ordered Cd0.75Zn0.25S (P3m1) by PBE -> reciprocal of the direction-averaged inverse hole effective mass 0.351 m_0
LaTaO4 (P2/c), sheared by +2.25% between the [001] and [010] axes by PBE -> reciprocal of the direction-averaged inverse hole effective mass 1.918 m_0, strain energy per atom 1.407 meV per atom, σ_shear 1.426 GPa
HfSe2, 2D sheet by r²SCAN -> reciprocal of the direction-averaged inverse hole effective mass 0.199 m_0
Ba2In2O5 (Ima2), uniaxial strain ∥ [100]: -2% by PBEsol (remark: doubtful) -> reciprocal of the direction-averaged inverse hole effective mass 0.741 m_0
TeMoO6 (P4/mbm), at 20 GPa by GLLB-SC (remark: doubtful) -> reciprocal of the direction-averaged inverse hole effective mass 2.388 m_0
ordered Mo0.75W0.25S2 (Imm2), uniaxial strain ∥ [100]: +1% by GFN1-xTB (tight binding) (remark: doubtful: it relaxed to a cell whose proportions differ from the given one's by over 8%) -> reciprocal of the direction-averaged inverse hole effective mass 0.922 m_0, strain energy per atom 0.814 meV per atom, longitudinal stress in uniaxial tension (+) or compression (−) 1.467 GPa
RuIn3 (P4_2/mnm), uniaxial [001] strain of +3%, laterally clamped by r²SCAN -> reciprocal of the direction-averaged inverse hole effective mass 0.312 m_0, strain energy per atom 7.224 meV per atom, longitudinal stress in uniaxial tension (+) or compression (−) 3.450 GPa
rock-salt BaSe (Fm-3m) by vdW-DF2 -> reciprocal of the direction-averaged inverse hole effective mass 0.505 m_0
Ga3N3H2, 2D sheet by PBE -> reciprocal of the direction-averaged inverse hole effective mass 1.404 m_0
GaAl2InO6 (R3), sheared by +1.5% between the [1-100] and [0001] axes by r²SCAN (remark: doubtful) -> reciprocal of the direction-averaged inverse hole effective mass 1.823 m_0
CsTlCl3 (Fm-3m), uniaxial strain ∥ [110]: +2% by r²SCAN (remark: doubtful) -> reciprocal of the direction-averaged inverse hole effective mass 0.604 m_0
PbFCl-type SrFCl, uniaxial strain ∥ [100]: +3% by LDA (remark: doubtful) -> reciprocal of the direction-averaged inverse hole effective mass 1.399 m_0
GaBS2 (P-6m2) by LDA -> reciprocal of the direction-averaged inverse hole effective mass 0.730 m_0
ScGa2AlN4 (P-42m), ε_biax = -0.5% in the (001) plane by PBE -> reciprocal of the direction-averaged inverse hole effective mass 1.587 m_0
Ba2HfZrO6 (P4/mmm) by PBEsol (remark: doubtful) -> reciprocal of the direction-averaged inverse hole effective mass 1.208 m_0
GaAsP2Se6 (P21) by PBE -> reciprocal of the direction-averaged inverse hole effective mass 0.642 m_0
Y2ScAlO6 (P-6m2) by PBEsol -> reciprocal of the direction-averaged inverse hole effective mass 1.414 m_0, Hill-averaged shear modulus GH 76.84 GPa, isotropic Young's modulus in the Voigt–Reuss–Hill (VRH) scheme 200.6 GPa, elastic stiffness c11 259.6 GPa, elastic stiffness c12 131.8 GPa
CSiO4 (Imm2), at 7.5 GPa by mBJ (remark: doubtful) -> reciprocal of the direction-averaged inverse hole effective mass 1.849 m_0
NaSr2O6Cl (Fm-3m) by PBEsol (remark: doubtful) -> reciprocal of the direction-averaged inverse hole effective mass 1.469 m_0
gamma-HMnO2, sheared by +1.5% between the [100] and [010] axes by r²SCAN -> reciprocal of the direction-averaged inverse hole effective mass 2.857 m_0, largest single-site spin moment (m_max) 3.682 μ_B, strain energy per atom 0.430 meV per atom, σ_shear 1.043 GPa
HfGe2Si3N8 (Cm), uniaxial strain ∥ [001]: +1.6% by PBEsol (remark: doubtful) -> reciprocal of the direction-averaged inverse hole effective mass 0.647 m_0
CdZnW2O8 (P2) by LDA (remark: doubtful) -> reciprocal of the direction-averaged inverse hole effective mass 1.028 m_0
In2GaAlO6 (R3) by PBEsol -> reciprocal of the direction-averaged inverse hole effective mass 1.911 m_0, Hill-averaged shear modulus GH 82.88 GPa, isotropic Young's modulus in the Voigt–Reuss–Hill (VRH) scheme 217.6 GPa, elastic stiffness c11 338.0 GPa, elastic stiffness c12 157.1 GPa
WMo3Se4Te4 (Imm2), ε_biax = +1.5% in the (010) plane by rVV10 -> reciprocal of the direction-averaged inverse hole effective mass 1.200 m_0, strain energy per atom 5.203 meV per atom, average in-plane stress (σxx + σyy)/2 (tensile > 0) 2.269 GPa